DFT results

PBEsol gives the (100) surface of SrZn3 (space group Pmmn) (8.6 Å film) a work function of 3.46 eV. HSE12s predicts that W2IrRh5 (space group Amm2) has a calculated band gap of 0.00 eV. r2SCAN predicts that Mo$_4$V (space group C2/m, No. 12) has a shortest distance between two atoms of 2.657 Å. HSE06 predicts that the (100) surface of FrK2NbO4 (space group I-42m) (6.5 Å film) has an ionization energy of 5.84 eV.